First-principles data

When Pd3In2 in I4/mmm is calculated with r2SCAN meta-GGA, the softest optical mode frequency at q = 0 (negative if unstable) is 83.18 1/cm.

When SrMoF6 in R-3 is calculated with LDA+SOC, the calculated E_g is 0.00 eV.

When ZnAlSbTe in R3m (+2% uniaxial strain along [1-100], other dimensions held) is calculated with HSE06 hybrid DFT, the calculated minimum direct band gap is 1.890 eV.

We ran DFT-LDA on TiCoBi in F-43m (remark: without LO-TO splitting) and found that its maximum zone-center phonon frequency (no LO-TO splitting) is 247 1/cm.

We ran MS1 on TiMo2Ir in F-43m and found that its volume per atom is 15.1 Å³ per atom.

We ran r2SCAN meta-GGA on Ba6ZrSe8 in Fm-3m and found that its volume per atom is 37.0 Å³ per atom.

We ran HISS on BeHgGeTe4 in I-4 and found that its volume per atom is 30.0 Å³ per atom.

We ran DFT-LDA on Ca2Ni3P4 in P-4m2 and found that its volume per atom is 14.6 Å³ per atom.